Calculated properties

| compound | space group | system | theory | remark | result |
|---|---|---|---|---|---|
| Mo$_5$V$_4$ | C2/m | - | PBEsol | - | bulk modulus 246 GPa |
| NiYLa$_2$ (110) | P4mm | slab thickness = 9.8 Å | PBEsol | - | work function 2.91 eV |
| Sn$_2$Ir | - | slab model of the (311) surface, ≈8 Å thick, Sn → Pb substitution at the outermost Sn sites | PBEsol | - | mean distance to the nearest neighbour 2.663 Å; height between the outermost atoms 7.066 Å; distance from a replaced site to the nearest atom of the rest of the film 2.754 Å |
| MgBaO$_2$ | P4/nmm | - | HISS | - | calculated band gap 4.83 eV |
| Ba2MgAl3Ge4 | P-4m2 | neutral Al vacancy (4-fold site), 30-atom cell, from the pure elements | r²SCAN | - | formation energy -0.54 eV |
| Sn8C4AsPSe2 | Imm2 | - | HSE06 | doubtful: it includes the strain energy of another functional's geometry | formation energy 0.70 eV per atom |
| Al$_5$Co$_4$Fe | P4/mmm | - | EAM (force field) | - | shear modulus (Hill average) 33.84 GPa; Young's modulus (Hill average) 93.21 GPa; elastic constant C11 141.4 GPa; elastic constant C12 119.8 GPa; elastic constant C13 119.4 GPa; elastic constant C33 137.6 GPa |
| Mg2Ge2SbAs2P | C2 | - | LDA | - | calculated band gap 0.67 eV |
| ordered Ta$_{0.5}$Nb$_{0.5}$W (110) | Fm$\bar{3}$m | slab thickness = 11.3 Å | PBEsol | - | surface energy 3.06 J/m² |
| Ni$_2$MgSi$_2$ | - | slab model of the (100) surface, ~11 Å thick, indexed on the ordered crystal's axes, outermost Mg replaced by Sc | r²SCAN | - | calculated band gap 0.00 eV |
| Zr2AlSi2 | Immm | (100) surface, 3.9 Å film | r²SCAN | - | calculated band gap 0.00 eV |
| Pt2Sn3 | R-3c | (10-11) surface, 11.1 Å film | r²SCAN | doubtful | density of states within about 0.2 eV of the Fermi level 0.504 states/eV per atom |
| Sn$_5$Ge$_2$Si$_5$ | P3m1 | - | r²SCAN | - | density of states within about 0.4 eV of the Fermi level 0.079 states/eV per atom |
| CuRb$_5$O$_2$Te | P4/mmm | - | BEEF-vdW | - | median energy of the optical transitions 4.912 eV |
| Ag$_2$Pd$_7$Ca$_3$ | C2/m | neutral Ag self-interstitial, 36-atom simulation cell | HSE12s | - | density of states within about 0.4 eV of the Fermi level 0.256 states/eV per atom |
| AlFeGe (001) | P4/nmm | slab thickness = 5.5 Å | rev-vdW-DF2 | - | work function 4.25 eV |
| NiRu$_2$Mo | Imm2 | - | PBEsol | - | density of states within about 0.2 eV of the Fermi level 1.150 states/eV per atom; mean Fermi velocity 3.364 10⁵ m/s; shear modulus (Hill average) 127.0 GPa; Young's modulus (Hill average) 333.3 GPa; Poisson's ratio (Hill average) 0.312; longitudinal speed of sound in a polycrystal 6.422 km/s |
| Ni$_3$Mg$_2$Si Laves phase | - | - | PBEsol | - | density of states within about 0.4 eV of the Fermi level 0.444 states/eV per atom |
| Zn$_2$Hg$_2$MgTe$_5$ (100) | Imm2 | slab thickness = 8.9 Å | PBEsol | - | calculated band gap 1.00 eV |
| NiCoMn$_2$ | C2/m | - | r²SCAN | - | formation energy 0.32 eV per atom |
| Cd$_3$S$_2$Se (010) | Fdd2 | slab thickness = 18.8 Å | r²SCAN+D3(BJ) | doubtful: it includes the strain energy of another functional's geometry | surface energy 0.53 J/m² |
| δ-manganese orthogermanate (010) | - | slab thickness = 4.6 Å | r²SCAN+rVV10 | not the ground state | ionization energy 3.93 eV |
| Al$_3$GaInSb$_5$ | Cm | - | PET-OMat-S+D3(BJ) (machine-learned potential) | - | bulk modulus 50 GPa |
| Al$_7$Cu$_2$Y$_2$La | C2/m | neutral La antisite on the Y site, 36-atom simulation cell | r²SCAN+SOC | - | density of states within about 0.4 eV of the Fermi level 0.383 states/eV per atom |